Q: What does r²SCAN+rVV10//rev-vdW-DF2 give for the reaction Al(EtCp)Cl* → AlCl* + (EtCp)* on Al/Ni-terminated NiAl(110) (remark: this method puts whole depositions too far uphill)?
A: The reaction energy (each species adsorbed separately) is 0.09 eV.

Q: What does r²SCAN+rVV10 give for a free-standing (100) film of 6 cation layers cut from monoclinic (P21/c) ZrO2 (with 2 × (O added as a peroxide) on each face per 28 Å² cell) (remark: not checked against measurements)?
A: The spacing between cation layers 1 and 2 (counted from the surface, mean of both faces) is 2.316 Å, the spacing between cation layers 2 and 3 (counted from the surface, mean of both faces) is 2.806 Å and the spacing between cation layers 3 and 4 (counted from the surface, mean of both faces) is 2.272 Å.

Task: estimate the r²SCAN+rVV10 on rev-vdW-DF2 geometries result for an ordered monolayer of the thiol C11H24OS (R-SH → RS* + ½ H2, R = 11-hydroxyundecyl) on bare Co(0001) (3.81 molecules per nm², 1 per cell) (remark: not checked against measurements; uncertain by about 0.2 μB).
Answer: change in the ferromagnetic slab's spin moment on coating 0.1 μB per molecule

Task: estimate the RPBE result for Cl occupying Mo sites at the coincidence-lattice interface of tetragonal MoSi2(110) against Ti-terminated TiN(111) (one solute atom per 0.71 nm², with TiN strained 0.9% and 0.6% to fit a 4:9 surface-cell match at 0.1° rotation) (remark: the same calculation in r2SCAN missed its lab check; an idealized interface, with no sites tried inside the TiN; the conductor would break within itself first).
Answer: Rice-Wang change in the work of separation per solute atom (negative if embrittling) (solute on the TiN fracture surface) -5.08 eV

Q: What does PBE0-D3(BJ)/SMD//B3LYP-D4 give for H3PO4-mediated Si–N bond breaking with H3O⁺ participation in the Si(NH2)2F-NHSiH3 cluster model of SiN_x in aqueous media (associative alternative to the most favorable pathway found, 1 M etchant as a preformed complex, 3 added explicit waters) (remark: this method missed its lab check; ωB97M-V's Si-N barriers are far below those from measured etch rates)?
A: The Gibbs energy barrier at 25 °C (largest rise from the reactants or any minimum reached first) is 49.9 kJ/mol.

Q: What does DD-PBE0 give for amorphous gallium zinc oxide (1:2 Ga:Zn) with one O replaced by F (oxygen position formerly bound to gallium (1.89 Å) and zinc (1.96, 2.01, 2.02 Å), electron chemical potential at the CBM, atomic references ½F2 and ½O2) (remark: a learned potential made the glass; not checked against measurements; one site in one model)?
A: The formation energy (charge +1) is -0.20 eV.

Q: What does B2GP-PLYP-D3(BJ)//ωB97X-D3(BJ) give for the LiI⁺ + LiI⁻ ion-pair channel in electron collisions with gas-phase [LiI]2 (remark: not checked against measurements)?
A: The thermochemical threshold energy at 0 K is 9.45 eV.

Q: What does HSE06 + transition-state theory with r²SCAN prefactors give for interstitial H in amorphous In-Ga-Zn-O with an In:Ga:Zn atomic ratio of 1:1:4 (N = 156 atoms, sample 4) (remark: a learned potential made the glass; the activation energy is too high, to judge by measurements)?
A: The log10 of the defect's diffusivity in cm²/s (at 100 °C, Fermi level at the conduction band minimum, with trapping at charge -1) is -15.5, the log10 of the defect's diffusivity in cm²/s (at 200 °C, Fermi level at the conduction band minimum, with trapping at charge -1) is -12.5, the log10 of the defect's diffusivity in cm²/s (at 300 °C, Fermi level at the conduction band minimum, with trapping at charge -1) is -10.6 and the log10 of the defect's diffusivity in cm²/s (at 400 °C, Fermi level at the conduction band minimum, with trapping at charge -1) is -9.3.

Q: What does RPBE//r²SCAN+rVV10 give for the reaction H2 → H* + H* on H/O/TiN(111) with a full O layer on the next-layer N sites and an H:O ratio of 1:3, H sitting on O (slab cell with a surface area of 0.93 nm²) (remark: not checked against measurements)?
A: The reaction energy (from the separated reactants to the adsorbed products) is 1.33 eV.

Q: What does DFT (r2SCAN) give for an O atom (bonded to 2 In and 1 Ga; 2.81 Å from the defect) at an O vacancy holding one H (charge +1; as H on metal; the missing O was bonded to 2 In and 1 Ga; nearest metals In at 2.0 Å, In at 2.1 Å, Ga at 3.0 Å, In at 3.3 Å and Zn at 3.3 Å) in amorphous In-Ga-Zn oxide (In:Ga:Zn = 1:2:1) (remark: such values missed their lab check; a learned potential made the glass)?
A: The quadrupole coupling C_Q of ¹⁷O is 3.18 MHz and the field-gradient asymmetry η is 0.58.

Task: estimate the RPBE ΔSCF on r²SCAN+rVV10 geometries result for a Cl atom (in Cl3Mo; bonded to Mo, and to 2 Ru of the surface) of the adsorbed product of the step MoCl4* → MoCl3* + Cl* (earlier: MoCl5 dissociates at its bond to Cl) on pristine Ru(0001) (surface coverage 0.99 nm⁻²) (remark: its lab check passed, but had no case like this; the product may have lower forms).
Answer: core-level Cl 2p3/2 binding energy (from the Fermi level, calibrated to one measured line) 198.75 eV

Q: What does vdW-DF2 give for PH3 adsorbed at the bare (100) face of cubic TaN, distorted (not dissociated, surface concentration 0.65E14 cm-2) (remark: the thin slab distorts; the surface is metastable, as it has a lower form)?
A: The shortest bond from adsorbate P to surface Ta is 2.68 Å.